| Compound | Space group | Theory | Result |
|---|---|---|---|
| lanthanum rhodium arsenide La4Rh7As6 | Im-3m | r²SCAN | average Bader charge of La 1.57 e; average Bader charge of Rh -0.43 e; average Bader charge of As -0.55 e |
| C15H12ClN3O | P-1 | r2SCAN+rVV10 | effective mass of holes at 26° to the bc-plane normal 9.9 m_0; hole effective mass along a direction 6° from [10−1] 17 m_0; effective mass of holes at 5° to the ac-plane normal 41 m_0 |